DFT results

cubic GaAs, Feᵢ center, neutral defect with 2 unpaired electrons, concentration 1 × 10²⁰ cm⁻³; r2SCAN + T-matrix and Boltzmann transport (remark: this method missed its lab check; leaves out scattering by the defect's spin or reorientation); ⟨τph-def⁻¹⟩ at 0.5 THz 0.033 ns⁻¹; ⟨τph-def⁻¹⟩ at 1 THz 0.70 ns⁻¹; ⟨τph-def⁻¹⟩ at 1.5 THz 6.8 ns⁻¹; ⟨τph-def⁻¹⟩ at 2 THz 51 ns⁻¹; ⟨τph-def⁻¹⟩ at 3 THz 44 ns⁻¹; ⟨τph-def⁻¹⟩ at 4 THz 11 ns⁻¹
monoclinic Ga₂O₃, V_Ga, tetrahedral Ga position, defect charge -3, defect conc. 1E20/cm³, carrier–phonon scattering omitted; r2SCAN + T-matrix and Boltzmann transport (remark: this method missed its lab check on dopants that give free carriers; the defect's scattering is probably a little low; the change in the bonds probably reaches beyond the atoms calculated; a lower structure may have been missed; this charge state may not be the stable one); ⟨τph-def⁻¹⟩ at 1.5 THz 6.8 ns⁻¹; ⟨τph-def⁻¹⟩ at 2 THz 23 ns⁻¹; ⟨τph-def⁻¹⟩ at 3 THz 110 ns⁻¹; ⟨τph-def⁻¹⟩ at 4 THz 150 ns⁻¹; ⟨τph-def⁻¹⟩ at 6 THz 130 ns⁻¹
4H-SiC, Feᵢ center, 4H polytype, neutral charge state, 2 unpaired electrons, defect concentration 1 × 10²⁰ cm⁻³; PBEsol (partly with r2SCAN force constants) + T-matrix and Boltzmann transport (remark: the same calculation in r2SCAN missed its lab check; leaves out scattering by the defect's spin or reorientation; from a small supercell, whose images affect the defect strongly; rough, as its distortion may be an artifact of one k-point); ⟨τph-def⁻¹⟩ at 2 THz 0.82 ns⁻¹; ⟨τph-def⁻¹⟩ at 3 THz 76 ns⁻¹; ⟨τph-def⁻¹⟩ at 4 THz 26 ns⁻¹; ⟨τph-def⁻¹⟩ at 6 THz 230 ns⁻¹; ⟨τph-def⁻¹⟩ at 8 THz 150 ns⁻¹; ⟨τph-def⁻¹⟩ at 12 THz 120 ns⁻¹
α-Al2O3 (R-3c), Au on Al's site, charge -2, Au relaxed off the site, no free-carrier scattering, 1e20 defects/cm³; HSE06 (partly with r2SCAN force constants) + T-matrix and Boltzmann transport (remark: the same calculation in r2SCAN missed its lab check on dopants that give free carriers; the defect's scattering is probably a little low); ⟨τph-def⁻¹⟩ at 2 THz 52 ns⁻¹; ⟨τph-def⁻¹⟩ at 3 THz 160 ns⁻¹; ⟨τph-def⁻¹⟩ at 4 THz 53 ns⁻¹; ⟨τph-def⁻¹⟩ at 6 THz 140 ns⁻¹; ⟨τph-def⁻¹⟩ at 8 THz 190 ns⁻¹; ⟨τph-def⁻¹⟩ at 12 THz 230 ns⁻¹
c-Si, Bᵢ center, +1 charge state, 1 × 10²⁰ defects per cm³, excluding phonon scattering by free carriers; HSE06 (partly with r2SCAN force constants) + T-matrix and Boltzmann transport (remark: the same calculation in r2SCAN missed its lab check on dopants that give free carriers; from a small supercell, whose images affect the defect strongly); ⟨τph-def⁻¹⟩ at 1 THz 0.017 ns⁻¹; ⟨τph-def⁻¹⟩ at 1.5 THz 0.11 ns⁻¹; ⟨τph-def⁻¹⟩ at 2 THz 0.43 ns⁻¹; ⟨τph-def⁻¹⟩ at 3 THz 5.0 ns⁻¹; ⟨τph-def⁻¹⟩ at 4 THz 45 ns⁻¹; ⟨τph-def⁻¹⟩ at 6 THz 140 ns⁻¹
wurtzite ZnO (P6₃mc), Si(Zn) center, +2 charge state, 1 × 10²⁰ defects per cm³, excluding phonon scattering by free carriers; PBEsol (partly with r2SCAN force constants) + T-matrix and Boltzmann transport (remark: the same calculation in r2SCAN missed its lab check on dopants that give free carriers; the defect's scattering is probably a little low); ⟨τph-def⁻¹⟩ at 1.5 THz 1.8 ns⁻¹; ⟨τph-def⁻¹⟩ at 2 THz 6.2 ns⁻¹; ⟨τph-def⁻¹⟩ at 3 THz 63 ns⁻¹; ⟨τph-def⁻¹⟩ at 4 THz 78 ns⁻¹
zinc-blende GeSi, Zr(Ge) center, ordered configuration, 1×10²⁰ cm⁻³ neutral defects, Zr displaced from the lattice site on relaxation; HSE06 (partly with r2SCAN force constants) + T-matrix and Boltzmann transport (remark: the same calculation in r2SCAN missed its lab check; from a small supercell, whose images affect the defect strongly; the real, disordered material conducts heat much less well); ⟨τph-def⁻¹⟩ at 0.5 THz 0.043 ns⁻¹; ⟨τph-def⁻¹⟩ at 1 THz 0.76 ns⁻¹; ⟨τph-def⁻¹⟩ at 1.5 THz 5.0 ns⁻¹; ⟨τph-def⁻¹⟩ at 2 THz 33 ns⁻¹; ⟨τph-def⁻¹⟩ at 3 THz 120 ns⁻¹; ⟨τph-def⁻¹⟩ at 4 THz 79 ns⁻¹
wurtzite AlN (P63mc), interstitial As, charge -1, no free-carrier scattering, 1e20 defects/cm³; r2SCAN + T-matrix and Boltzmann transport (remark: this method missed its lab check on dopants that give free carriers; the defect's scattering is probably a little low; rough, as an atom is too loosely held to be harmonic); ⟨τph-def⁻¹⟩ at 2 THz 340 ns⁻¹; ⟨τph-def⁻¹⟩ at 3 THz 130 ns⁻¹; ⟨τph-def⁻¹⟩ at 4 THz 250 ns⁻¹; ⟨τph-def⁻¹⟩ at 6 THz 200 ns⁻¹; ⟨τph-def⁻¹⟩ at 8 THz 190 ns⁻¹; ⟨τph-def⁻¹⟩ at 12 THz 210 ns⁻¹
bixbyite In₂O₃ (Ia3̄), Ca(In) center, C2 site of the In sublattice, net charge -1, 1x10^20 defects per cm^3, ignoring scattering by free electrons and holes; HSE06 (partly with r2SCAN force constants) + T-matrix and Boltzmann transport (remark: the same calculation in r2SCAN missed its lab check on dopants that give free carriers; the defect's scattering is probably a little low); ⟨τph-def⁻¹⟩ at 0.5 THz 0.0095 ns⁻¹; ⟨τph-def⁻¹⟩ at 1 THz 0.14 ns⁻¹; ⟨τph-def⁻¹⟩ at 1.5 THz 0.62 ns⁻¹; ⟨τph-def⁻¹⟩ at 2 THz 1.9 ns⁻¹; ⟨τph-def⁻¹⟩ at 3 THz 7.6 ns⁻¹; ⟨τph-def⁻¹⟩ at 4 THz 31 ns⁻¹
C (Fd3̄m), Asᵢ center, net charge +2, 1 unpaired e⁻, 1E20 defects/cc, free-carrier scattering omitted; HSE06 (partly with r2SCAN force constants) + T-matrix and Boltzmann transport (remark: the same calculation in r2SCAN missed its lab check on dopants that give free carriers; leaves out scattering by the defect's spin or reorientation; from a small supercell, whose images affect the defect strongly); ⟨τph-def⁻¹⟩ at 4 THz 4.4 ns⁻¹; ⟨τph-def⁻¹⟩ at 6 THz 220 ns⁻¹; ⟨τph-def⁻¹⟩ at 8 THz 490 ns⁻¹; ⟨τph-def⁻¹⟩ at 12 THz 280 ns⁻¹; ⟨τph-def⁻¹⟩ at 16 THz 200 ns⁻¹; ⟨τph-def⁻¹⟩ at 24 THz 160 ns⁻¹
BN (F4̄3m), Hf(B) center, +1 charge state, 1 × 10²⁰ defects per cm³, excluding phonon scattering by free carriers; PBEsol (partly with r2SCAN force constants) + T-matrix and Boltzmann transport (remark: the same calculation in r2SCAN missed its lab check on dopants that give free carriers; the defect's scattering is probably a little low; from a small supercell, whose images affect the defect strongly); ⟨τph-def⁻¹⟩ at 3 THz 130 ns⁻¹; ⟨τph-def⁻¹⟩ at 4 THz 420 ns⁻¹; ⟨τph-def⁻¹⟩ at 6 THz 54 ns⁻¹; ⟨τph-def⁻¹⟩ at 8 THz 59 ns⁻¹; ⟨τph-def⁻¹⟩ at 12 THz 110 ns⁻¹; ⟨τph-def⁻¹⟩ at 16 THz 120 ns⁻¹
zinc-blende InP (F-43m), Se on P's site, charge +1, no free-carrier scattering, 1e20 defects/cm³; HSE06 (partly with r2SCAN force constants) + T-matrix and Boltzmann transport (remark: the same calculation in r2SCAN missed its lab check on dopants that give free carriers; the defect's scattering is probably a little low); ⟨τph-def⁻¹⟩ at 0.5 THz 0.013 ns⁻¹; ⟨τph-def⁻¹⟩ at 1 THz 0.38 ns⁻¹; ⟨τph-def⁻¹⟩ at 1.5 THz 8.4 ns⁻¹; ⟨τph-def⁻¹⟩ at 2 THz 27 ns⁻¹; ⟨τph-def⁻¹⟩ at 3 THz 7.0 ns⁻¹
GaInZnO₄ (R3m), V_In, modeled as ordered, q = -3 defects at 1E20/cm³, no phonon scattering by electrons or holes; HSE06 (partly with r2SCAN force constants) + T-matrix and Boltzmann transport (remark: the same calculation in r2SCAN missed its lab check on dopants that give free carriers; the defect's scattering is probably a little low; the real, disordered material conducts heat much less well; a lower structure may have been missed; this charge state may not be the stable one); ⟨τph-def⁻¹⟩ at 0.5 THz 0.16 ns⁻¹; ⟨τph-def⁻¹⟩ at 1 THz 2.3 ns⁻¹; ⟨τph-def⁻¹⟩ at 1.5 THz 10 ns⁻¹; ⟨τph-def⁻¹⟩ at 2 THz 27 ns⁻¹; ⟨τph-def⁻¹⟩ at 3 THz 100 ns⁻¹; ⟨τph-def⁻¹⟩ at 4 THz 120 ns⁻¹